Simulation summary

rhombohedral GaCuNiLa (R3m) | GGA-PBEsol (remark: without LO-TO splitting) | highest zone-center phonon 237 cm-1
tetragonal AlMnSi (P4/nmm), (001) slab, 11.4 Å thick film | MS-B86bl | density of states within about 0.2 eV of the Fermi level 0.286 states/eV per atom | spin polarisation near the Fermi level 18.81 % | largest spin moment on one atom 1.939 μB
orthorhombic HfY₂O₅ (Cmcm) | HSE06@PBE | calculated smallest direct gap 5.978 eV
orthorhombic Pd₂Co (Immm), (001) slab, 4.0 Å thick film | BLYP | magnetic moment 0.93 μB/atom